Formula  Space group  System  Method  Remark  Result
Mg2TiSn  P4/mmm  -  DFT-HSE06  -  density of states within about 0.4 eV of the Fermi energy 0.429 states/eV per atom
MgY2O4  Imma  neutral Mg-on-Y antisite (6-fold site), 28-atom cell  DFT (LDA)  doubtful: the moment doesn't fit the electron count, so bands are partly filled on this k-mesh  computed largest gap near E$_F$ 3.505 eV; computed energy gap between occupied and unoccupied states 0.000 eV
NiCu$_2$Al$_2$  -  (010)-cut slab, about 7 Å thick ({001} on the underlying tetragonal axes), with In for the outermost Al  SG4  -  work function 4.3 eV
(110) SrHfPd$_2$ surface  P4/mmm  7.2 Å film  DFT-r2SCAN  -  mean nearest-neighbor separation 2.826 Å; z$_{max}$ − z$_{min}$ of the slab's atomic positions 5.888 Å; minimum atomic pair distance r$_{min}$ 2.648 Å
(11-20) FePt$_2$Ni$_2$ surface  R3m  8.0 Å film  DFT-r2SCAN  -  work function 4.7 eV
Ba2TiSnO6  Fm-3m  -  DFT-HSE06  -  bulk modulus B 173 GPa
Cu$_3$VS$_2$Te$_2$  Cmm2  -  DFT-HSE06  -  computed largest gap near E$_F$ 1.293 eV; computed energy gap between occupied and unoccupied states 1.293 eV
La$_6$As$_2$P$_3$Se  P-1  Sn$_{\mathrm{As}}$ defect, 1 in 6  DFT-HSE06  -  density of states within about 0.4 eV of the Fermi energy 0.164 states/eV per atom
MoIr5  C2/m  (010) surface, 5.8 Å film  r2SCAN+D3(BJ)-ATM  -  density of states within about 0.2 eV of the Fermi energy 1.113 states/eV per atom
gamma-H$_4$NI  -  Te$_{\mathrm{I}}$ defect, 1 in 8  PBEsol+SOC  doubtful: the moment doesn't fit the electron count, so bands are partly filled on this k-mesh  net μ$_{spin}$ per cell 0.653 μ_B; maximum local spin moment 0.262 μ_B; highest atom-resolved orbital moment m$_L$ in absolute value 0.060 μ_B
SrCaPt$_8$B$_2$  P-31m  neutral V$_{\mathrm{Pt}}$ defect (6-fold site), 36-atom cell, from the pure elements  DFT-r2SCAN  -  defect formation enthalpy ΔH$_f$ 0.7 eV
CrPd$_5$Ru$_3$  Imm2  -  MACE-MPA-0 (machine-learned potential)  -  V/N 15 Å³ per atom
Hf$_3$CoSi$_3$  C2/m  -  AM05  doubtful: it includes the strain energy of another functional's geometry  enthalpy of formation -0.9 eV/atom
Cr3Fe2Ir4  Immm  -  r2SCAN+rVV10  not the ground state; doubtful  V/N 13 Å³ per atom
(001) AgCu$_3$ surface  Imma  14.7 Å film  DFT-r2SCAN  -  work function 4.5 eV
Mn2IrCo2CuAl2  P-4m2  -  DFT-PBEsol  -  total magnetic moment per atom 1.0 μB per atom
BaSr4Ca4  I4/mmm  La substituting for Sr, 1 in 12  DFT-PBEsol  -  energy of substitution 0.6 eV
Mg3LaAl8  P3  neutral Mg-on-Al antisite (site 1 of 4), 36-atom cell, from the pure elements  DFT-HSE06  doubtful: it includes the strain energy of another functional's geometry  defect formation enthalpy ΔH$_f$ 0.3 eV
PdSiS$_3$  C2/m  Au$_{\mathrm{Pd}}$ defect, 1 in 6  r2SCANh  -  computed largest gap near E$_F$ 0.887 eV; computed energy gap between occupied and unoccupied states 0.747 eV; net μ$_{spin}$ per cell 1 μ_B; maximum local spin moment 0.335 μ_B
(010) BaPtZn$_3$ surface  Cmc2$_1$  12.0 Å film  r2SCAN+D3(BJ)-ATM  -  work function 2.9 eV
Sc2O2ClBr  Pmm2  -  rVV10  -  Voigt–Reuss–Hill shear modulus 25.40 GPa; VRH Young's modulus 63.01 GPa; Poisson's ratio (Voigt–Reuss–Hill average) 0.240
Au2SnBi  -  (001) film, about 8 Å thick ({10-10} on the underlying hexagonal axes), with Sb for the outermost Bi  DFT-PBEsol  -  density of states within about 0.2 eV of the Fermi energy 0.464 states/eV per atom
Sr$_2$Zn$_3$  Cmce  -  DFT-HSE06  -  density of states within about 0.2 eV of the Fermi energy 0.391 states/eV per atom
(0001) FeCo$_3$Ni$_3$ surface  P6$_3$/m  10.0 Å film  DFT-HSE06  doubtful: it includes the strain energy of another functional's geometry  specific surface energy 1.7 J/m^2